First-principles data

Mg3Sc4Cu (space group P4/mmm), Li substitutional on Mg (13-fold site), on 1 of 12 sublattice sites | PBEsol | near-Fermi-level density of states (DOS, window half-width ≈ 0.4 eV) 1.099 states/eV per atom
Ru2FeAl (space group R-3m), Mn substitutional on Ru, on 1 of 16 sublattice sites | HSE06 | near-Fermi-level density of states (DOS, window half-width ≈ 0.4 eV) 0.347 states/eV per atom | spin polarization ratio near the Fermi energy 1.22 % | total spin magnetic moment of the cell 3.166 Bohr magnetons | maximum atom-resolved spin moment 4.020 Bohr magnetons
Sr2Zn7Al (space group C222), Ca substitutional on Sr, on 1 of 6 sublattice sites | r2SCAN | near-Fermi-level density of states (DOS, window half-width ≈ 0.4 eV) 0.434 states/eV per atom
TaIrRh (space group P63/mmc), neutral Ir vacancy, 36-atom cell | HSE06 | near-Fermi-level density of states (DOS, window half-width ≈ 0.4 eV) 0.413 states/eV per atom
Ti3ZnO (space group Cmcm), neutral O vacancy, 30-atom cell | HSE06 | near-Fermi-level density of states (DOS, window half-width ≈ 0.4 eV) 0.493 states/eV per atom
YNiP (space group P63/mmc), neutral Ni-on-Y antisite (site 1 of 2), 36-atom cell | SOGGA11 (remark: doubtful: the average over energy may be far from the value at the Fermi level itself, and can even change the other way) | near-Fermi-level density of states (DOS, window half-width ≈ 0.4 eV) 0.525 states/eV per atom
ordered Hf0.5Zr0.5B2 (space group P6/mmm) | HSE06 | near-Fermi-level density of states (DOS, window half-width ≈ 0.4 eV) 0.080 states/eV per atom
Pd5HgSe (space group P4/mmm), Cl substitutional on Se, on 1 of 4 sublattice sites | r2SCAN | near-Fermi-level density of states (DOS, window half-width ≈ 0.4 eV) 0.427 states/eV per atom